Calculated properties

crystal	symmetry	system	method	remark	result	experiment
α-ThSi2-type LaSi2	-	-	the RPA on formation and cohesion (on r²SCAN's orbitals)	-	RPA energy of formation ΔE_f -0.61 eV/atom	formation enthalpy -44.4 kcal/mol (298 K)
CuGa2AsTe2	Cmc21	-	r²SCAN+rVV10	-	ΔE_f -0.3 eV/atom	-
geikielite (MgTiO3)	R-3	-	Boltzmann equation in the hybrid HSE06	-	relative coherence contribution to the lattice thermal conductivity at 300 K (HSE06) 5.21 %; anisotropy factor κ_lat(max)/κ_lat(min) at T = 300 K from the BTE with the HSE06 hybrid functional 1.10; smallest principal value of the HSE06 BTE lattice thermal conductivity tensor at 300 K 10.48 W/m-K; mode-averaged phonon linewidth normalized by frequency at 300 K with the HSE06 hybrid functional 1.9 %; direction-averaged lattice thermal conductivity κ_lat at 300 K from the HSE06 phonon BTE 11.14 W/m-K	thermal conductivity 6.7 W/(m K) (ceramic, 298 K, 1.7% porosity)
vacancy-ordered double perovskite Cs2TiCl6	-	-	Boltzmann transport at a constant relaxation time (r²SCAN's bands fitted to HSE06's, with spin-orbit coupling)	-	peak thermoelectric power factor (PF) for electrons at 600 K with a constant relaxation time of 10 fs 14.9 μW/(cm K²); n-type PF_max (best axis, 600 K, τ = 10 fs) 14.9 μW/(cm K²); p-type power factor maximised over carrier concentration at 600 K for a 10 fs scattering time 41.5 μW/(cm K²); maximum p-type power factor along the best axis at 600 K (τ = 10 fs) 41.5 μW/(cm K²); inertial (conductivity) effective mass at 10²¹ electrons/cm³ and 600 K 8.02 mₑ; CRTA Seebeck coefficient α at an n-type doping level of 10²¹ cm⁻³ and 600 K -205.6 uV/K	-
TmAgW2O8	I-4	-	HSE06	4f levels left out	computed energy gap 4.0 eV	-
Ag2Mo3Te3O16	C2	-	r²SCAN	-	theoretical density 5.54 g cm⁻³; decomposition energy (negative if stable) 8 meV per atom; E_coh per atom 4.59 eV/atom	-
CaIn2P2	P63/mmc	temperature: 600, carriers: electrons, doping: 19	phonons at Γ and the response to a field (r²SCAN+rVV10)	-	static permittivity entered in the AMSET transport calculation 16.6; polar phonon effective energy ħω_eff 40 meV	-
Mg2CdS3	P-3m1	-	r²SCAN+rVV10	-	magnetic moment 0.0 μB per atom	-